DFT results

compound & symmetry & case & functional & remark & result \\
\hline
SiH$_{2}$I$_{2}$* → SiHI$_{2}$* + H* on Si-terminated NiSi$_{2}$(111) with 15.6 Si/nm² preadsorbed & - & 1.15 nm² cell & harmonic transition-state theory on RPBE//rev-vdW-DF2 & a lower path, on which other bonds change too, may exist; only an estimate, as no saddle converged & log10 of the reaction probability per collision from the gas (300 °C) -13.5 \\
amorphous GeSe & - & reaction Ge-Ge + HCl → Ge-Cl + H-Ge of one molecule with one Ge-Ge bond, at one 2.47 Å bond picked as typical, with the attacked Ge bonded to 2 Se and 2 Ge, and the leaving Ge to 2 Se and 2 Ge at angles of 91°, 102° and 151° to the bond & PBE0-D3(BJ) on r2SCAN+rVV10 geometries & not checked against measurements; a learned potential made the glass & energy of the molecule beside the bond before it reacts (relative to the free gas and the empty glass) -0.40 eV \\
rhodium aluminide & Pm$\bar{3}$m & vacancy-mediated K diffusion, on Al's site, paired with a vacancy of Al & DFT-r2SCAN & - & Bader charge of K (at the transition state) 0.53 e; magnetic moment of K (at the transition state) 0 μB; relaxation volume (at the transition state) 12.7 Å³; shortest K-Rh distance (at the transition state) 2.67 Å; shortest K-Al distance (at the transition state) 3.00 Å \\
GaN (P63mc) with P on 2.78% of the N sites (1.2×10²¹ cm⁻³) & - & periodic array of neutral dopants, at the undoped r2SCAN lattice, no spin-orbit coupling & HSE06 on r2SCAN geometries & not checked against measurements & number of free carriers per dopant in the host's bands 0.00; calculated band gap of the undoped host 3.199 eV; calculated gap between the doped cell's filled and empty bands (at the sampled k-points) 2.895 eV \\
monoclinic ZrO2 & P21/c & Ge on Zr's site next to Si on Zr's site, charge +1, spin 1/2, about C1 symmetry, nucleus: Zr with 7 O at 2.04 to 2.29 Å, 2.19 Å from the atom with the most spin & PBEsol on HSE06 geometries & the isotropic part is numerically unsure by about 3 MHz; the isotropic part lacks core polarization & isotropic ⁹¹Zr hyperfine coupling a 5.19 MHz \\
a-InZnO (In:Zn = 1:1) & - & Zn atom (bonded to 4 O; 3.39 Å from the defect) at an O vacancy with one H 3.6 Å away (charge -1; as H on metal; the missing O was bonded to 1 In and 3 Zn; the metals nearest to the vacant site are In at 2.0 Å, Zn at 2.1 Å, In at 2.4 Å, In at 2.6 Å and Zn at 3.1 Å) & LAK on r2SCAN geometries & such values missed their lab check; a learned potential made the glass; it may ionize in a larger cell; metals trap two of the electrons, and in HSE06 such forms are almost never as stable as charge +1 & quadrupole coupling C_Q of ⁶⁷Zn -25.6 MHz \\
In-on-Hf substitutional defect near the amorphous HfO$_{2}$/amorphous In$_{2}$O$_{3}$ heterointerface & - & 2.2 Å into the amorphous HfO2 from interface 1, at a site bonded to 6 O & TASK & one site in one model; shallow levels aren't counted & stable charge with the Fermi level at the VBM of amorphous In2O3 1 e; stable charge with the Fermi level at the CBM of amorphous In2O3 -1 e \\
freestanding (110)-oriented rutile GeO$_{2}$ (P42/mnm) film 8 cation layers thick & - & bare & r2SCAN+rVV10 & not checked against measurements & spacing between cation layers 1 and 2 (counted from the surface, mean of both faces) 3.138 Å; spacing between cation layers 2 and 3 (counted from the surface, mean of both faces) 3.123 Å; spacing between cation layers 3 and 4 (counted from the surface, mean of both faces) 3.110 Å; spacing between cation layers 4 and 5 (counted from the surface, mean of both faces) 3.116 Å \\
amorphous Ga-Zn oxide (Ga:Zn = 2:1) & - & Ga atom (bonded to 4 O at 1.83 to 1.87 Å) (the 2nd highest in coupling of 3 such), defect-free, quenched sample 6 & LAK on r2SCAN geometries & such values missed their lab check; a learned potential made the glass & quadrupole coupling C_Q of ⁷¹Ga -11.3 MHz \\
near-interface C_Si centre for SiO$_{2}$ on the polar faces of 4H-SiC, interface model 3 & - & 6.4 Å into the 4H-SiC from interface 2, the C face, (000-1), of 4H-SiC against SiO2, at a site bonded to 4 C, Fermi level at the VBM of 4H-SiC, against graphite and Si & HISS & one site in one model; not checked against measurements & formation energy (charge 0) 4.33 eV \\
the aqueous oxidation of the Si-Ge bond of Si(GeH3)(OH)F-GeH3 (a cluster model of SiGe) by HO2⁻ & - & 3 further explicit waters, etchant at 1 mol/L, multistep oxidation & PBE0-D3(BJ)/SMD//B3LYP-D4 & this method missed its lab check & Gibbs energy of the reactant complex relative to the separated reactants (25 °C) -26.8 kJ/mol; Gibbs energy of the first transition state relative to the separated reactants (Si-O forms and 2 H transfers, 25 °C) 17.9 kJ/mol; Gibbs energy of the first intermediate relative to the separated reactants (adduct, 25 °C) -20.8 kJ/mol; Gibbs energy of the second transition state relative to the separated reactants (Si-Ge breaks, 25 °C) -10.0 kJ/mol; Gibbs energy of the second intermediate relative to the separated reactants (with the bond broken and a new group on the center, 25 °C) -31.1 kJ/mol; Gibbs energy of the third transition state relative to the separated reactants (Ge-O forms, O-O breaks and H transfer, 25 °C) 9.3 kJ/mol \\
a-GaZnO (Ga:Zn = 1:5) & - & O atom (bonded to 4 Zn; 3.81 Å from the defect) at an O vacancy (charge +2; the missing O was bonded to 1 Ga and 2 Zn; nearest metals Zn at 1.8 Å, Zn at 1.8 Å, Ga at 2.9 Å, Zn at 3.1 Å and Zn at 3.5 Å) & HSE06 on r2SCAN geometries & such values missed their lab check; a learned potential made the glass & quadrupole coupling C_Q of ¹⁷O 2.86 MHz \\
rock-salt MgO with 4 Y for Mg and 2 Mg vacancies in 16 formula units & - & lowest arrangement found, stress-free, space group C2, pseudocubic axes a ≤ b ≤ c & DFT-PBEsol & not checked against measurements & lattice constant a 4.295 Å; lattice constant b 4.467 Å; lattice constant c 4.467 Å; volume per formula unit 21.42 Å³; largest deviation of a cell angle from 90° 1.2 degrees \\
amorphous In-Ga-Zn-O (In:Ga:Zn = 3:1:2) & - & O atom (bonded to 3 In and 1 Zn; 3.99 Å from the defect) at an O vacancy (charge +2; the missing O was bonded to 2 In and 1 Zn; nearest metals Zn at 2.2 Å, In at 2.6 Å, In at 2.6 Å, Zn at 2.9 Å and In at 3.1 Å) & LAK on r2SCAN geometries & such values missed their lab check; a learned potential made the glass & quadrupole coupling C_Q of ¹⁷O -1.88 MHz \\
bare tetragonal SrTiO3(001), TiO2-ended & - & ordered monolayer of the thiol C10H5F17S (R-SH → RS* + H*, R = 1H,1H,2H,2H-perfluorodecyl, H* on a surface anion) & optB88-vdW on rev-vdW-DF2 geometries & not checked against measurements; a small difference, which magnifies errors & reaction energy per added molecule (on going from 1.65 to 2.20 per nm², negative if favourable) -1.1 eV; reaction energy per added molecule (on going from 2.20 to 3.30 per nm², negative if favourable) -2.2 eV \\
c-silicon & - & N interstitial, charge -1, no free-carrier scattering, 1e20 defects/cm³ & r2SCAN + T-matrix and Boltzmann transport & this method missed its lab check on dopants that give free carriers; rough, as an atom is too loosely held to be harmonic; its structure depends on the supercell's size & lattice thermal conductivity at 300 K (free paths limited by boundaries to 20 nm) 14.5 W/(m K); lattice thermal conductivity at 300 K (free paths limited by boundaries to 100 nm) 29.6 W/(m K); lattice thermal conductivity at 300 K (free paths limited by boundaries to 1000 nm) 51.3 W/(m K) \\